{"formula": "3C-SiC", "case": "nitrogen–vacancy defect pair (NC–VC), 3C polytype, charge 0, spin 1/2, about Cs symmetry, nucleus: Si with 4 C at 1.88 to 1.89 Å, 3.05 Å from the atom with the most spin, mean of 2 alike", "xc": "r²SCAN on HSE06 geometries", "spin-up minus spin-down electron count in the atom's Voronoi cell [electrons]": 0.008}
{"formula": "diamond cubic Si", "case": "substitutional palladium (PdSi), charge +1, spin 1/2, about C3v symmetry, nucleus: Si with 4 Si at 2.34 to 2.37 Å, 6.1 Å from the atom with the most spin, mean of 3 alike", "xc": "PBEsol on HSE06 geometries", "spin-up minus spin-down electron count in the atom's Voronoi cell [electrons]": 0.031}
{"formula": "orthorhombic HfO₂", "sg": "Pca2₁", "case": "carbon-for-oxygen substitution (CO), charge +3, spin 1/2, on the O site with 4 Hf at a mean 2.18 Å, about C1 symmetry, nucleus: Hf with 6 O at 2.05 to 2.18 Å and 1 C at 2.35 Å, 2.35 Å from the atom with the most spin", "xc": "PBEsol on HSE06 geometries", "remark": "the electron may be partly the host's own", "spin-up minus spin-down electron count in the atom's Voronoi cell [electrons]": 0.062}
{"formula": "quartz (SiO₂)", "sg": "P3₂21", "case": "platinum-for-silicon substitution (PtSi), charge +1, spin 1/2, about C2 symmetry, nucleus: Pt with 4 O at 1.83 to 1.89 Å, part of the defect and with the most spin", "xc": "r²SCAN on HSE06 geometries", "remark": "the ground state is unsure", "spin-up minus spin-down electron count in the atom's Voronoi cell [electrons]": 0.424}